Computed values

compound, symmetry, system, functional, heat of formation [eV/atom]
Tl₂Pt₇Na₄, "R3̄m, no. 166", NM calculation, r²SCAN, -0.29
elpasolite-type FeLiK₂F₆, "Fm3̄m, no. 225", -, r2SCAN+U, -3.00